{"compound": "LaAu2Zn5", "space_group": "Immm, No. 71", "method": "r2SCAN", "bare Drude plasma energy [eV]": 5.62, "smallest principal Drude plasma energy ħω_p [eV]": 4.73, "lowest plasmon frequency [eV]": 11.85, "quasi-static Q_LSPR (−ε_1/ε_2) at 633 nm": 0.70, "absorptance averaged over the solar spectrum in the opaque limit [%]": 29, "visible light transmission (VLT) through a 10 nm film [%]": 23}
{"compound": "Ti2NiRu", "space_group": "P4/mmm, No. 123", "method": "r2SCAN", "enthalpy of formation [eV per atom]": -0.6}
{"compound": "Ge(IO3)4", "space_group": "P-1", "method": "r²SCAN+rVV10", "2p orbital population per O atom (occupied states)": 4.9, "barycentre of the filled part of the O 2p band referenced to the valence band edge E_v [eV]": -2.58}
{"compound": "Sr2AgGa5", "space_group": "Cmcm, No. 63", "method": "r2SCAN", "mean atoms-in-molecules (AIM) charge on Sr [e]": 1.35, "mean atoms-in-molecules (AIM) charge on Ag [e]": -0.82, "mean atoms-in-molecules (AIM) charge on Ga [e]": -0.38}
{"compound": "Mg2ZrTi", "space_group": "P4mm, No. 99", "method": "r2SCAN", "bare Drude plasma energy [eV]": 3.68, "smallest principal Drude plasma energy ħω_p [eV]": 2.76, "lowest plasmon frequency [eV]": 12.67, "quasi-static Q_LSPR (−ε_1/ε_2) at 633 nm": 0.18, "absorptance averaged over the solar spectrum in the opaque limit [%]": 36, "visible light transmission (VLT) through a 10 nm film [%]": 16}
{"compound": "CeCoCd", "space_group": "Cmcm, No. 63", "method": "r2SCAN", "mean atoms-in-molecules (AIM) charge on Ce [e]": 1.09, "mean atoms-in-molecules (AIM) charge on Co [e]": -0.85, "mean atoms-in-molecules (AIM) charge on Cd [e]": -0.24}
{"compound": "Ca10(AsO4)6S", "space_group": "P-3, No. 147", "method": "r2SCAN", "G-modulus [GPa]": 39.5, "Young's modulus (Y) [GPa]": 102, "transverse contraction ratio": 0.30, "crystallographic density D_x [g/cm3]": 3.69, "hydrostatic bulk modulus [GPa]": 82.9, "universal elastic anisotropy (A_U)": 0.04}
{"compound": "Rb6AgCl5", "space_group": "C2/m, No. 12", "method": "r²SCAN+rVV10", "m*_h (15° off [10−1]) [mₑ]": 8.5, "effective hole mass parallel to b [mₑ]": 9.3, "m*_h (15° off [101]) [mₑ]": 11}
{"compound": "(NH4)2ZnF4", "space_group": "P21/c", "method": "r²SCAN+rVV10", "valence band DOS mass [mₑ]": 3.1, "effective density of states for holes at room temperature [cm^-3]": 1.4e+20, "energy spacing of the two uppermost valence bands [eV]": 0.40}
{"compound": "Ni3Rh2Pt4", "space_group": "C2/m, No. 12", "method": "r2SCAN", "elastic constant C11 [GPa]": 340, "elastic constant C12 [GPa]": 200, "elastic constant C13 [GPa]": 179, "elastic constant C22 [GPa]": 312, "elastic constant C23 [GPa]": 194, "elastic constant C33 [GPa]": 332}
{"compound": "chalcopyrite CuBSe2", "method": "r²SCAN shifted to the HSE06 gap", "long-wavelength refractive index": 2.84, "high-frequency relative permittivity": 8.08, "589 nm refractive index": 3.07, "long-wavelength birefringence": 0.022, "birefringence Δn at 589 nm": 0.017, "optical absorption edge at 1 μm⁻¹ (direct transitions only) [eV]": 3.03}
{"compound": "Zr2Mn3Ge", "space_group": "C2/m, No. 12", "method": "r2SCAN", "zirconium site moment [Bohr magnetons]": -0.45}